First-principles data

| compound | symmetry | case | theory | DOS near EF (about ±0.4 eV) [states/eV per atom] |
|---|---|---|---|---|
| Ir5ZnAl4 | P4/mmm, no. 123 | Ga_Al defect (8-fold site), 1 in 16 | PBEsol | 0.166 |